{"formula": "gaseous Cr(C4H6)(CO)4 (C4H6 has SMILES C=CC=C)", "case": "from the crystal with space group P-1, 2 formula units per primitive cell", "xc": "rev-vdW-DF2", "total dipole moment [D]": 3.99, "lowest normal-mode frequency (harmonic) [cm⁻¹]": 60, "mean r(Cr–C) [Å]": 2.050}
{"formula": "gaseous C6H18Cl2NSbSi2 (SMILES C[Si](C)(C)[N]([Sb]([Cl])[Cl])[Si](C)(C)C)", "case": "corresponding to the crystal of space group P-1 with a primitive cell of 4 formula units", "xc": "rev-vdW-DF2", "total dipole moment [D]": 3.78, "mean r(Sb–Cl) [Å]": 2.401, "mean r(Sb–N) [Å]": 2.036, "mean r(Si–N) [Å]": 1.777, "mean r(Si–C) [Å]": 1.881}